{"formula": "gas-phase protolysis Hf(N(CH3)2)3Cp + N2H4 → Hf(N(CH3)2)2(NH2NH)Cp + HN(CH3)2", "xc": "transition-state theory with Eckart tunneling on r2SCAN-D4//ωB97X-D3(BJ)", "remark": "the same calculation in ωB97M-V missed its lab check on rates", "log10(k∞/cm³ molecule⁻¹ s⁻¹) at 100 °C": -18.2, "log10(k∞/cm³ molecule⁻¹ s⁻¹) at 200 °C": -17.8, "log10(k∞/cm³ molecule⁻¹ s⁻¹) at 300 °C": -17.4, "log10(k∞/cm³ molecule⁻¹ s⁻¹) at 400 °C": -17.1}
{"formula": "the gas-phase protolysis Rh(CH2CHCH2)3 + CH3C(O)OH → Rh(CH2CHCH2)2(CH3C(O)O) + CH3CHCH2", "xc": "transition-state theory with Eckart tunneling on ωB97M-V//ωB97X-D3(BJ)", "remark": "this method missed its lab check on rates; part of the path wasn't followed, so the barrier may be higher", "log10(k∞/cm³ molecule⁻¹ s⁻¹) at 100 °C": -22.3, "log10(k∞/cm³ molecule⁻¹ s⁻¹) at 200 °C": -20.9, "log10(k∞/cm³ molecule⁻¹ s⁻¹) at 300 °C": -20.0, "log10(k∞/cm³ molecule⁻¹ s⁻¹) at 400 °C": -19.3}
{"formula": "the gas-phase protolysis SiH(N(CH3)2)3 + HBr → SiBr(N(CH3)2)3 + H2", "xc": "transition-state theory with Eckart tunneling on PW6B95-D3(BJ)//ωB97X-D3(BJ)", "remark": "the same calculation in ωB97M-V missed its lab check on rates", "log10(k∞/cm³ molecule⁻¹ s⁻¹) at 100 °C": -25.9, "log10(k∞/cm³ molecule⁻¹ s⁻¹) at 200 °C": -23.2, "log10(k∞/cm³ molecule⁻¹ s⁻¹) at 300 °C": -21.4, "log10(k∞/cm³ molecule⁻¹ s⁻¹) at 400 °C": -20.1}
{"formula": "gas-phase formation of Nb(PH2)Cl4 and HCl from NbCl5 and PH3 by protonolysis", "xc": "transition-state theory with Eckart tunneling on ωB97M-V//ωB97X-D3(BJ)", "remark": "this method missed its lab check on rates", "log10(k∞/cm³ molecule⁻¹ s⁻¹) at 100 °C": -25.7, "log10(k∞/cm³ molecule⁻¹ s⁻¹) at 200 °C": -23.1, "log10(k∞/cm³ molecule⁻¹ s⁻¹) at 300 °C": -21.3, "log10(k∞/cm³ molecule⁻¹ s⁻¹) at 400 °C": -20.0}
{"formula": "exchange reaction CrO2Cl2(g) + SiH2Cl2(g) → CrH(O)2Cl(g) + SiHCl3(g)", "xc": "transition-state theory with Eckart tunneling on r2SCAN-D4//ωB97X-D3(BJ)", "remark": "not checked against measurements", "log10(k∞/cm³ molecule⁻¹ s⁻¹) at 100 °C": -28.8, "log10(k∞/cm³ molecule⁻¹ s⁻¹) at 200 °C": -25.9, "log10(k∞/cm³ molecule⁻¹ s⁻¹) at 300 °C": -24.0, "log10(k∞/cm³ molecule⁻¹ s⁻¹) at 400 °C": -22.6}
{"formula": "gas-phase formation of Ta(CH3O)2Cl3 and HCl from Ta(CH3O)Cl4 and CH3OH by protonolysis", "xc": "transition-state theory with Eckart tunneling on ωB97M-V//ωB97X-D3(BJ)", "remark": "this method missed its lab check on rates; overstated, as the saddle lies below the reactants", "log10(k∞/cm³ molecule⁻¹ s⁻¹) at 100 °C": -13.2, "log10(k∞/cm³ molecule⁻¹ s⁻¹) at 200 °C": -13.5, "log10(k∞/cm³ molecule⁻¹ s⁻¹) at 300 °C": -13.7, "log10(k∞/cm³ molecule⁻¹ s⁻¹) at 400 °C": -13.7}
{"formula": "gas-phase reaction of Mo(CO)5 with HBr giving the oxidative-addition product MoHBr(CO)5", "xc": "transition-state theory with Eckart tunneling on CCSD(T)//ωB97X-D3(BJ)", "remark": "the same calculation in ωB97M-V missed its lab check on rates; part of the path wasn't followed, so the barrier may be higher; overstated, as the saddle lies below the reactants; may be far slower at low pressure; its basis overbinds saddles with such heavy atoms, so the barrier is probably too low", "log10(k∞/cm³ molecule⁻¹ s⁻¹) at 100 °C": -9.5, "log10(k∞/cm³ molecule⁻¹ s⁻¹) at 200 °C": -9.5, "log10(k∞/cm³ molecule⁻¹ s⁻¹) at 300 °C": -9.6, "log10(k∞/cm³ molecule⁻¹ s⁻¹) at 400 °C": -9.8}
{"formula": "exchange reaction HfI4(g) + In(CH3)3(g) → Hf(CH3)I3(g) + In(CH3)2I(g)", "xc": "transition-state theory with Eckart tunneling on r2SCAN-D4//ωB97X-D3(BJ)", "remark": "not checked against measurements; overstated, as the saddle lies below the reactants", "log10(k∞/cm³ molecule⁻¹ s⁻¹) at 100 °C": -14.1, "log10(k∞/cm³ molecule⁻¹ s⁻¹) at 200 °C": -14.4, "log10(k∞/cm³ molecule⁻¹ s⁻¹) at 300 °C": -14.5, "log10(k∞/cm³ molecule⁻¹ s⁻¹) at 400 °C": -14.6}
{"formula": "gas-phase formation of GeI4 and HCl from GeClI3 and HI by protonolysis", "xc": "transition-state theory with Eckart tunneling on CCSD(T)//ωB97X-D3(BJ)", "remark": "the same calculation in ωB97M-V missed its lab check on rates; its basis overbinds saddles with such heavy atoms, so the barrier is probably too low", "log10(k∞/cm³ molecule⁻¹ s⁻¹) at 100 °C": -34.2, "log10(k∞/cm³ molecule⁻¹ s⁻¹) at 200 °C": -29.8, "log10(k∞/cm³ molecule⁻¹ s⁻¹) at 300 °C": -27.0, "log10(k∞/cm³ molecule⁻¹ s⁻¹) at 400 °C": -24.9}
{"formula": "exchange reaction SiBr4(g) + In(CH3)3(g) → SiBr3CH3(g) + In(CH3)2Br(g)", "xc": "transition-state theory with Eckart tunneling on ωB97M-V//ωB97X-D3(BJ)", "remark": "not checked against measurements", "log10(k∞/cm³ molecule⁻¹ s⁻¹) at 100 °C": -29.3, "log10(k∞/cm³ molecule⁻¹ s⁻¹) at 200 °C": -26.4, "log10(k∞/cm³ molecule⁻¹ s⁻¹) at 300 °C": -24.5, "log10(k∞/cm³ molecule⁻¹ s⁻¹) at 400 °C": -23.1}
{"formula": "protonolysis channel of the gas-phase TaF5 + CH3C(O)OH reaction leading to Ta(CH3C(O)O)F4 + HF", "xc": "transition-state theory with Eckart tunneling on r2SCAN-D4//ωB97X-D3(BJ)", "remark": "the same calculation in ωB97M-V missed its lab check on rates; overstated, as the saddle lies below the reactants", "log10(k∞/cm³ molecule⁻¹ s⁻¹) at 100 °C": -12.3, "log10(k∞/cm³ molecule⁻¹ s⁻¹) at 200 °C": -12.8, "log10(k∞/cm³ molecule⁻¹ s⁻¹) at 300 °C": -13.2, "log10(k∞/cm³ molecule⁻¹ s⁻¹) at 400 °C": -13.4}
{"formula": "gas-phase protolysis Pt(MeCp)(CH3)Cl2 + HCl → Pt(MeCp)Cl3 + CH4", "xc": "transition-state theory with Eckart tunneling on PBE0-D3(BJ)//ωB97X-D3(BJ)", "remark": "the same calculation in ωB97M-V missed its lab check on rates", "log10(k∞/cm³ molecule⁻¹ s⁻¹) at 100 °C": -35.1, "log10(k∞/cm³ molecule⁻¹ s⁻¹) at 200 °C": -30.6, "log10(k∞/cm³ molecule⁻¹ s⁻¹) at 300 °C": -27.6, "log10(k∞/cm³ molecule⁻¹ s⁻¹) at 400 °C": -25.5}
{"formula": "gas-phase reaction Pt(acac)2 + O → Pt(CH3C(O)CHC(CH2)O)(acac) + OH", "case": "acac: acetylacetonate", "xc": "transition-state theory with Eckart tunneling on r2SCAN-D4//ωB97X-D3(BJ)", "remark": "not checked against measurements", "log10(k∞/cm³ molecule⁻¹ s⁻¹) at 100 °C": -9.3, "log10(k∞/cm³ molecule⁻¹ s⁻¹) at 200 °C": -9.3, "log10(k∞/cm³ molecule⁻¹ s⁻¹) at 300 °C": -9.5, "log10(k∞/cm³ molecule⁻¹ s⁻¹) at 400 °C": -9.6}
{"formula": "the gas-phase protolysis Hf(CH3O)2(OH)2 + H2O → Hf(CH3O)(OH)3 + CH3OH", "xc": "transition-state theory with Eckart tunneling on ωB97M-V//ωB97X-D3(BJ)", "remark": "this method missed its lab check on rates; overstated, as the saddle lies below the reactants", "log10(k∞/cm³ molecule⁻¹ s⁻¹) at 100 °C": -13.2, "log10(k∞/cm³ molecule⁻¹ s⁻¹) at 200 °C": -13.4, "log10(k∞/cm³ molecule⁻¹ s⁻¹) at 300 °C": -13.5, "log10(k∞/cm³ molecule⁻¹ s⁻¹) at 400 °C": -13.5}
{"formula": "gas-phase protolysis TaH3Cp2 + HI → TaH2Cp2I + H2", "xc": "transition-state theory with Eckart tunneling on PW6B95-D3(BJ)//ωB97X-D3(BJ)", "remark": "the same calculation in ωB97M-V missed its lab check on rates", "log10(k∞/cm³ molecule⁻¹ s⁻¹) at 100 °C": -17.7, "log10(k∞/cm³ molecule⁻¹ s⁻¹) at 200 °C": -16.6, "log10(k∞/cm³ molecule⁻¹ s⁻¹) at 300 °C": -15.8, "log10(k∞/cm³ molecule⁻¹ s⁻¹) at 400 °C": -15.3}
{"formula": "exchange reaction IrCl3(g) + SiH2I2(g) → IrCl2I(g) + SiH2ClI(g)", "xc": "transition-state theory with Eckart tunneling on r2SCAN-D4//ωB97X-D3(BJ)", "remark": "not checked against measurements; overstated, as the saddle lies below the reactants; strong spin-orbit coupling is left out", "log10(k∞/cm³ molecule⁻¹ s⁻¹) at 100 °C": -9.9, "log10(k∞/cm³ molecule⁻¹ s⁻¹) at 200 °C": -10.7, "log10(k∞/cm³ molecule⁻¹ s⁻¹) at 300 °C": -11.5, "log10(k∞/cm³ molecule⁻¹ s⁻¹) at 400 °C": -12.1}
{"formula": "protonolysis channel of the gas-phase WBr5 + CH3CH(CH3)OH reaction leading to W(CH3CH(CH3)O)Br4 + HBr", "xc": "transition-state theory with Eckart tunneling on r2SCAN-D4//ωB97X-D3(BJ)", "remark": "the same calculation in ωB97M-V missed its lab check on rates; overstated, as the saddle lies below the reactants; strong spin-orbit coupling is left out", "log10(k∞/cm³ molecule⁻¹ s⁻¹) at 100 °C": -13.1, "log10(k∞/cm³ molecule⁻¹ s⁻¹) at 200 °C": -13.8, "log10(k∞/cm³ molecule⁻¹ s⁻¹) at 300 °C": -14.1, "log10(k∞/cm³ molecule⁻¹ s⁻¹) at 400 °C": -14.4}
{"formula": "the gas-phase ligand exchange Co(Me-amd)2 + Al(CH3)3 → Co(Me-amd)(CH3) + Al(Me-amd)(CH3)2", "case": "Me-amd: N,N'-dimethylacetamidinate", "xc": "transition-state theory with Eckart tunneling on r2SCAN-D4//ωB97X-D3(BJ)", "remark": "not checked against measurements; in ωB97M-V at 300 °C it's limited by collisions, so only an upper bound; overstated, as the saddle lies below the reactants", "log10(k∞/cm³ molecule⁻¹ s⁻¹) at 100 °C": -9.5, "log10(k∞/cm³ molecule⁻¹ s⁻¹) at 200 °C": -9.5, "log10(k∞/cm³ molecule⁻¹ s⁻¹) at 300 °C": -9.5, "log10(k∞/cm³ molecule⁻¹ s⁻¹) at 400 °C": -9.8}
{"formula": "vapour-phase ligand metathesis Pt(CH3)2(1,5-C8H12) + GeH4 → PtH(CH3)(1,5-C8H12) + GeH3CH3", "case": "cod: 1,5-cyclooctadiene", "xc": "transition-state theory with Eckart tunneling on PW6B95-D3(BJ)//ωB97X-D3(BJ)", "remark": "not checked against measurements", "log10(k∞/cm³ molecule⁻¹ s⁻¹) at 100 °C": -31.9, "log10(k∞/cm³ molecule⁻¹ s⁻¹) at 200 °C": -28.2, "log10(k∞/cm³ molecule⁻¹ s⁻¹) at 300 °C": -25.8, "log10(k∞/cm³ molecule⁻¹ s⁻¹) at 400 °C": -24.1}
{"formula": "gas-phase ligand exchange Rh(EtCp)(chd) + Al(CH3)3 → Rh(CH3)(chd) + Al(EtCp)(CH3)2", "case": "chd: 1,3-cyclohexadiene", "xc": "transition-state theory with Eckart tunneling on PBE0-D3(BJ)//ωB97X-D3(BJ)", "remark": "not checked against measurements; in ωB97M-V at 300 °C it's limited by the products' separation, so only an upper bound", "log10(k∞/cm³ molecule⁻¹ s⁻¹) at 100 °C": -33.7, "log10(k∞/cm³ molecule⁻¹ s⁻¹) at 200 °C": -28.2, "log10(k∞/cm³ molecule⁻¹ s⁻¹) at 300 °C": -24.6, "log10(k∞/cm³ molecule⁻¹ s⁻¹) at 400 °C": -22.1}
{"formula": "gas-phase ligand exchange TaCp(CO)4 + AlH3 → TaH(CO)4 + AlH2Cp", "xc": "transition-state theory with Eckart tunneling on ωB97M-V//ωB97X-D3(BJ)", "remark": "not checked against measurements; in ωB97M-V at 300 °C it's limited by the products' separation, so only an upper bound", "log10(k∞/cm³ molecule⁻¹ s⁻¹) at 100 °C": -40.1, "log10(k∞/cm³ molecule⁻¹ s⁻¹) at 200 °C": -33.1, "log10(k∞/cm³ molecule⁻¹ s⁻¹) at 300 °C": -28.5, "log10(k∞/cm³ molecule⁻¹ s⁻¹) at 400 °C": -25.2}
{"formula": "the gas-phase protolysis WCl3F2 + HF → WCl2F3 + HCl", "xc": "transition-state theory with Eckart tunneling on PW6B95-D3(BJ)//ωB97X-D3(BJ)", "remark": "the same calculation in ωB97M-V missed its lab check on rates; overstated, as the saddle lies below the reactants; strong spin-orbit coupling is left out", "log10(k∞/cm³ molecule⁻¹ s⁻¹) at 100 °C": -11.4, "log10(k∞/cm³ molecule⁻¹ s⁻¹) at 200 °C": -11.8, "log10(k∞/cm³ molecule⁻¹ s⁻¹) at 300 °C": -12.0, "log10(k∞/cm³ molecule⁻¹ s⁻¹) at 400 °C": -12.2}
{"formula": "the gas-phase protolysis BCl3 + PH3 → BCl2PH2 + HCl", "xc": "transition-state theory with Eckart tunneling on r2SCAN-D4//ωB97X-D3(BJ)", "remark": "the same calculation in ωB97M-V missed its lab check on rates", "log10(k∞/cm³ molecule⁻¹ s⁻¹) at 100 °C": -28.3, "log10(k∞/cm³ molecule⁻¹ s⁻¹) at 200 °C": -25.0, "log10(k∞/cm³ molecule⁻¹ s⁻¹) at 300 °C": -22.8, "log10(k∞/cm³ molecule⁻¹ s⁻¹) at 400 °C": -21.2}
{"formula": "the gas-phase protolysis SiCl2(OCH3)2 + CH3OH → SiCl(OCH3)3 + HCl", "xc": "transition-state theory with Eckart tunneling on PW6B95-D3(BJ)//ωB97X-D3(BJ)", "remark": "the same calculation in ωB97M-V missed its lab check on rates; part of the path wasn't followed, so the barrier may be higher", "log10(k∞/cm³ molecule⁻¹ s⁻¹) at 100 °C": -23.5, "log10(k∞/cm³ molecule⁻¹ s⁻¹) at 200 °C": -21.7, "log10(k∞/cm³ molecule⁻¹ s⁻¹) at 300 °C": -20.4, "log10(k∞/cm³ molecule⁻¹ s⁻¹) at 400 °C": -19.5}